Simulation summary

Task: estimate the r2SCAN meta-GGA result for Li2GdIO6 (R-3).
Answer: bulk over shear modulus 1.78, longitudinal sound speed 5.96 km/s, transverse sound speed 3.38 km/s, mean sound speed 3.75 km/s, Debye temperature 491 K and minimum lattice thermal conductivity 1.4 W/(m K)

Q: What does r2SCAN meta-GGA give for Mg2Ga3Al3 (Pmmm)?
A: The nearest neighbours (Ga–Al) is 2.86 Å, the nearest neighbours (Al–Al) is 2.87 Å and the nearest neighbours (Mg–Ga) is 2.87 Å.